First-principles data

formula & case & method & remark & isotropic ¹⁷⁷Hf hyperfine coupling a [MHz] & axial ¹⁷⁷Hf hyperfine coupling b (A∥ = a + 2b) [MHz] \\
\hline
ferroelectric orthorhombic hafnium oxide & titanium–hydrogen complex (Ti$_\text{Hf}$–H$_\text{i}$), charge 0, spin 1/2, about C1 symmetry, nucleus: Hf with 7 O at 2.04 to 2.23 Å, 3.32 Å from the atom with the most spin & PBEsol on HSE06 geometries & hardly checked against measurements for such a metal; the electron may be partly the host's own; the isotropic part lacks core polarization & 8.64 & -0.24 \\